First-principles data

cubic MgSiO₃ perovskite by SCAN -> formation energy -2.69 eV/atom [experiment: MgSiO3 (phase not stated): formation enthalpy = -370.2 kcal/mol (298 K)]
H₄PbNCl₃ (space group R3), sheared by +3.38% between the [11̄00] and [0001] axes by DD-RSH-CAM -> calculated band gap 4.52 eV
ordered Cs₀.₅Rb₀.₅Li₂Sb (space group Pmm2) by mBJ (remark: doubtful) -> hole mass (harmonic mean over directions) 0.500 m_e
ScCuSe2 (space group P-421m), on the lattice of ScCuS2 by evGW0@r2SCAN -> calculated band gap 1.70 eV
Co₂PtNiAl₂ (space group P4̄m2) by GGA-PBEsol (remark: doubtful) -> spin polarisation near the Fermi level -50.34 %, largest spin moment on one atom 0.985 μB
ordered Ba₁.₅Ca₀.₅SnBi (space group Fmmm) by r2SCAN+SOC (remark: doubtful: it includes the strain energy of another functional's geometry) -> formation energy -0.76 eV/atom
Al4Te4BrClI2 (space group P1) by MACE-MPA-0+D3(BJ) (machine-learned potential) (remark: without LO-TO splitting) -> highest zone-center phonon 478 cm-1
MgZrAg (space group P6₃/mmc) by PET-MAD-S 1.6 (machine-learned potential) (remark: without LO-TO splitting) -> highest zone-center phonon 265 cm-1